Computed values

The reaction B-O + H2S → B-SH + H-O of one molecule with one B-O bond in BPSG with an atomic ratio B:P:Si = 3:2:14 (modeled as Si28B6P4O75) (at one B–O–Si linkage of 149° chosen for a low-energy product, scissile bond 1.36 Å, 3 O around the attacked B, 1 B and 1 Si around the leaving O) was studied in PBE0-D3(BJ) on r2SCAN+rVV10 geometries (remark: barely checked against measurements; the glass is a bond-switching model; probably about 0.2 eV too low, to judge by coupled cluster on molecules), where its transition-state energy (relative to the free gas and the empty glass) equals 1.50 eV and its activation barrier (from the molecule's lowest state beside the bond) equals 1.84 eV.
The reaction Si-O + NH3 → Si-NH2 + H-O of one molecule with one Si-O bond in amorphous-phase Y2Si2O7 (single site picked for low TS energy, d(Si–O) = 1.61 Å, attacked Si coordination 4 O, leaving O coordination 1 Si + 2 Y, angles to the bond at that O = 120°, 130°) was studied in r2SCAN+rVV10 (remark: barely checked against measurements; a learned potential made the glass; other bonds change too; probably about 0.2 eV too low, to judge by coupled cluster on molecules; the search is unsure in glasses with a metal; the attacked bond doesn't fully break; a higher saddle may lie on the way), where its transition-state energy (relative to the free gas and the empty glass) equals 0.65 eV.